First-principles data

compound & case & method & remark & emission bandwidth at 0 K for electron capture by a center of charge -1 [eV] \\
\hline
m-HfO2 & O_i defect, overall spin moment 1 μB when the defect charge is -1, 0 μB when it is -2 & DFT-HSE06 & one charge is never the lowest (negative U); such values missed their lab check & 0.63 \\